Computed values

hydrogen interstitial (H_i) in a-In-Ga-Zn-O with In:Ga:Zn = 1:2:1, structure 8, 171 atoms per cell by DD-PBE0 + transition-state theory with r2SCAN prefactors (remark: a learned potential made the glass; the activation energy is too high, to judge by measurements) => Ea(D) of the defect (q = +1, 100–400 °C) 1.44 eV, log10 D0 (cm²/s), q = +1, 100–400 °C -1.3
interstitial H in amorphous In-Ge-O with an In/Ge atomic ratio of 5/1, structure 5, 155 atoms per cell by HISS + transition-state theory with r2SCAN prefactors (remark: a learned potential made the glass; the activation energy is too high, to judge by measurements on In-Ga-Zn oxides) => Ea(D) of the defect (q = +1, 100–400 °C) 1.26 eV, log10 D0 (cm²/s), q = +1, 100–400 °C -2.1
interstitial H in amorphous In-Sn-O with an In/Sn atomic ratio of 5/1, mean value over samples by DD-PBE0 + transition-state theory with r2SCAN prefactors (remark: a learned potential made the glass; the activation energy is too high, to judge by measurements on In-Ga-Zn oxides) => Ea(D) of the defect (q = +1, 100–400 °C) 1.31 eV
interstitial H in amorphous InGaZnO4 (cooled at 3 K/ps), 168-atom sample no. 6 by HISS + transition-state theory with r2SCAN prefactors (remark: a learned potential made the glass; the activation energy is too high, to judge by measurements) => Ea(D) of the defect (q = +1, 100–400 °C) 1.46 eV, log10 D0 (cm²/s), q = +1, 100–400 °C -1.6